First-principles data

crystal  theory  remark  result
free-standing 2H-WS2 monolayer with Ru at the W site  r2SCAN+rVV10  not checked against measurements  formation energy when neutral (from hcp Ru and bcc W) 2.91 eV
free-standing 2H-MoTe2 monolayer with B at the Te site  r2SCAN+rVV10  not checked against measurements  formation energy when neutral (from α-B and solid Te) 2.48 eV
P on S's site in free-standing monolayer 2H-MoS2  HSE06  a lower bound, as the guest's own compounds aren't counted; not checked against measurements  formation energy when neutral (Mo-rich, with P from black P) 0.62 eV; formation energy when neutral (S-rich, with P from black P) 2.08 eV
free-standing 2H-WSe2 monolayer with Mg at the W site  rev-vdW-DF2  not checked against measurements  formation energy when neutral (from hcp Mg and bcc W) 2.44 eV
nitrogen ad-atom on a free-standing single sheet of hexagonal BN  r2SCAN+rVV10  not checked against measurements  formation energy when neutral (from N2 gas) 4.59 eV; formation energy when neutral (B-rich) 7.28 eV; formation energy when neutral (N-rich) 4.59 eV
Au on Pt's site beside a vacancy of Se in free-standing monolayer 1T-PtSe2  HSE06  depends on the cell's size; a hybrid suits the metal reservoir poorly; a lower bound, as the guest's own compounds aren't counted; not checked against measurements  formation energy when neutral (Pt-rich, with Au from fcc Au) 2.65 eV; formation energy when neutral (Se-rich, with Au from fcc Au) 1.88 eV
substitutional Ta on the Mo site with an adjacent H adatom in freestanding single-layer 2H-MoSe2  rev-vdW-DF2  the same atoms are lower as another defect; not checked against measurements  formation energy when neutral (from bcc Ta, H2 gas and bcc Mo) 0.32 eV